DFT results

An ordered monolayer of the aminosilane C15H36N2Si (O-H* + R-SiMe2(NMe2) → O-SiMe2R* + HNMe2, R = 11-aminoundecyl) on 4H-SiC(0001) with one OH on every top-layer Si atom (grafting density 3.05 molecules/nm², 1 per simulation cell) was studied in rev-vdW-DF2 (remark: this kind of calculation missed its lab check; on the hexagonally stacked one of this polytype's two terraces; such tilts were far too large), where its polar angle of the tail axis measured from the substrate normal equals 50 °.
An ordered monolayer of the carboxylic acid C9H18O2 (R-COOH → RCOO* + H*, R = octyl, H* on a surface anion) on bare rutile SnO2(110) (2.33 molecules per nm², 1 per cell) was studied in rev-vdW-DF2 (remark: this kind of calculation missed its lab check; sensitive to the slab's thickness; such tilts were far too large), where its polar angle of the tail axis measured from the substrate normal equals 67 °.
Within rev-vdW-DF2, an ordered monolayer of the thiol C11H22S (R-SH → RS* + ½ H2, R = undec-10-enyl) on clean Ni(111) (grafting density 4.81 molecules/nm², 1 per simulation cell) (remark: this kind of calculation missed its lab check; such tilts were far too large) is found to have a polar angle of the tail axis measured from the substrate normal of 36 °.
Within rev-vdW-DF2, an ordered monolayer of the thiol C6H6S (R-SH → RS* + H*, R = phenyl, H* on a surface anion) on bare m-ZrO₂(001) surface (grafting density 3.73 molecules/nm², 1 per simulation cell) (remark: this kind of calculation missed its lab check; such tilts were far too large) is found to have a polar angle of the tail axis measured from the substrate normal of 50 °.
An ordered monolayer of the carboxylic acid C13H26O2 (R-COOH → RCOO* + ½ H2, R = dodecyl) on uncoated ZrN(100) substrate (grafting density 4.77 molecules/nm², 1 per simulation cell) was studied in rev-vdW-DF2 (remark: this kind of calculation missed its lab check; such tilts were far too large), where its polar angle of the tail axis measured from the substrate normal equals 29 °.
Within rev-vdW-DF2, an ordered monolayer of the sulfonic acid C10H5F17O3S (R-SO3H → RSO3* + ½ H2, R = 1H,1H,2H,2H-perfluorodecyl) on bare Co(0001) (3.17 molecules per nm², 1 per cell) (remark: this kind of calculation missed its lab check; such tilts were far too large) is found to have a polar angle of the tail axis measured from the substrate normal of 40 °.
Within rev-vdW-DF2, an ordered monolayer of the alkyne C20H38 (R-C≡CH → RCC* + ½ H2, R = octadecyl) on uncoated NiAl(110) substrate (grafting density 4.33 molecules/nm², 1 per simulation cell) (remark: this kind of calculation missed its lab check; such tilts were far too large) is found to have a polar angle of the tail axis measured from the substrate normal of 37 °.
Within rev-vdW-DF2, an ordered monolayer of the phosphonic acid C18H39O3P (R-PO(OH)2 → RPO3* + H2, R = octadecyl) on clean Pt(111) (grafting density 3.75 molecules/nm², 1 per simulation cell) (remark: this kind of calculation missed its lab check; such tilts were far too large) is found to have a polar angle of the tail axis measured from the substrate normal of 48 °.